{"compound": "Mg7Sb", "space_group": "P-6m2", "system": "neutral Mg-on-Sb antisite, 48-atom cell", "method": "HSE06", "remark": "doubtful", "average DOS within approximately ±0.4 eV of the Fermi level [states/eV per atom]": 0.366}
{"compound": "monoclinic Ti3V2C5", "space_group": "C2/m, No. 12", "system": "neutral vacant carbon site (site 2 of 3), 30-atom supercell", "method": "TASK", "average DOS within approximately ±0.4 eV of the Fermi level [states/eV per atom]": 0.294}
{"compound": "monoclinic ordered Hg0.5Zn0.5S0.75Se0.25", "space_group": "Cm, No. 8", "system": "(010) slab, slab thickness = 6.0 Å", "method": "HSE06", "calculated smallest direct gap [eV]": 2.632}
{"compound": "Y2AsSb", "space_group": "P63/mmc", "system": "(11-20) surface, 8.3 Å film", "method": "r2SCAN", "mean distance to the closest neighbouring atom [Å]": 2.865, "slab thickness between the outermost nuclei [Å]": 6.675, "smallest interatomic separation [Å]": 2.817}
{"compound": "Ca3W2N6", "system": "(101)-cut slab, around 8 Å in thickness, indices relative to the ordered structure's axes, outermost N exchanged for As", "method": "HISS", "calculated smallest direct gap [eV]": 1.432}
{"compound": "rhombohedral Al7P4Sb3", "space_group": "R3, No. 146", "method": "PBEsol", "isotropic shear modulus μ (Hill approximation) [GPa]": 37.11, "Hill Young's modulus EH [GPa]": 94.62, "C11 [GPa]": 126.1, "C12 [GPa]": 45.34, "C13 [GPa]": 38.15, "C33 [GPa]": 135.3}
{"compound": "tetragonal WCu4Al3", "space_group": "P4/mmm, No. 123", "method": "HSEsol", "average DOS within approximately ±0.2 eV of the Fermi level [states/eV per atom]": 0.147}
{"compound": "La4Ni3Sb8", "space_group": "P-4m2", "system": "Bi substituting for Sb (site 3 of 4), 12.5% Bi", "method": "vdW-DF3-opt2", "average DOS within approximately ±0.4 eV of the Fermi level [states/eV per atom]": 0.575}
{"compound": "Pd8Te", "system": "(110)-cut slab, ca. 12 Å thick", "method": "r2SCAN", "average DOS within approximately ±0.2 eV of the Fermi level [states/eV per atom]": 1.016}
{"compound": "Na2PtS2", "space_group": "Immm", "method": "PET-OMat-S+D3(BJ) (machine-learned potential)", "V/N [Å3/atom]": 19.1}
{"compound": "monoclinic Pb4Cd3S7", "space_group": "Cm, No. 8", "system": "neutral cadmium-on-lead antisite (site 3 of 4), 42-atom simulation cell, with respect to the elemental phases", "method": "r2SCAN", "formation energy E_f [eV]": -0.05}
{"compound": "tetragonal YbNi2Ge2", "space_group": "I4/mmm, No. 139", "system": "(100) slab, slab thickness = 8.0 Å", "method": "PET-OMat-S (machine-learned potential)", "surface energy γ [J m⁻²]": 1.35}